Computed values

Within PET-OMat-S (machine-learned potential), Zr3CN2 (C2/m) (C2/m-type order, 50% pairs of dissimilar atoms) is found to have a formation energy of -1.56 eV/atom. FePt3B2 (Fmm2) was studied in PBE, where its formation energy equals 0.00 eV/atom. ordered Hf0.5Zr0.5O2 (R-3m) was studied in PBEsol, where its formation energy equals -3.52 eV/atom. CaZn3O4 (Cm) was studied in PBEsol, where its formation energy equals -1.80 eV/atom. LiTaS3 (R3c) was studied in PBEsol+SOC (remark: doubtful: it includes the strain energy of another functional's geometry), where its formation energy equals -0.98 eV/atom. Within PBEsol, MgPbSe2 (R-3m) is found to have a formation energy of -0.87 eV/atom. In3Al2GaO9 (P-3m1) was studied in PBE, where its formation energy equals -1.59 eV/atom. Within MACE-MPA-0 (machine-learned potential), TaWC (C2/m) is found to have a formation energy of -0.35 eV/atom. VTaC2 (P2/m) was studied in PBE+rVV10L (remark: doubtful: it includes the strain energy of another functional's geometry), where its formation energy equals -0.55 eV/atom. Within revTPSS, Na2Hf2O5 (P4/mmm) (remark: doubtful: it includes the strain energy of another functional's geometry) is found to have a formation energy of -2.75 eV/atom. Ta3VO8 (Cmmm) was studied in PBE, where its formation energy equals -2.64 eV/atom. GaSbBN3 (P3m1) was studied in revPBE (remark: doubtful: it includes the strain energy of another functional's geometry), where its formation energy equals 0.40 eV/atom. Within PET-MAD-S 1.6 (machine-learned potential), ordered Sn1.5Ge0.5Pb (Imm2) is found to have a formation energy of 0.12 eV/atom. HfZr3O8 (P4/mmm) was studied in MACE-MPA-0 (machine-learned potential), where its formation energy equals -3.50 eV/atom. SiGe (P63/mmc) was studied in optB88-vdW (remark: doubtful: it includes the strain energy of another functional's geometry), where its formation energy equals 0.41 eV/atom. Mn3FeGe4 (R3) was studied in PBE, where its formation energy equals -0.12 eV/atom.